DFT results

compound & space group & system & theory & phonon thermal conductivity [W/(m K)] & lattice contribution to thermal conductivity in the isotopically pure limit [W/(m K)] & κ_lat (grain size 100 nm) [W/(m K)] & lattice thermal diffusivity α_L [mm²/s] & isochoric heat capacity per unit volume [MJ/(m³ K)] & C_v-weighted anharmonic phonon linewidth as % of frequency \\
\hline
Ca6GaN5 & No. 193 & absolute temperature 300 K & DFT-r2SCAN & 3.6 & 3.7 & 3.1 & 1.8 & 2.00 & 3.2 \\